crystal & case & method & remark & ΔE$_{rxn}$ (species adsorbed separately) [eV] \\
\hline
*CH$_{3}$CHCHC → *CH$_{2}$CHCHC + *H over Ru(0001) & - & r2SCAN+rVV10//rev-vdW-DF2 & not checked against measurements & -0.46 \\
*CH$_{2}$CHCHCH → *CH$_{2}$CHCHC + *H over Rh(111) & - & rev-vdW-DF2 & not checked against measurements & -0.17 \\
reaction Ni(tmeda)Cl2* → NiCl2* + tmeda* on Ni/Si-terminated NiSi(111) & tmeda: tetramethylethylenediamine & optB88-vdW//rev-vdW-DF2 & this method puts whole depositions too far uphill & -1.35 \\
the reaction SiH2I2* → SiHI2* + H* on Co/Si-terminated CoSi2(110) & - & rev-vdW-DF2 & not checked against measurements & -0.91 \\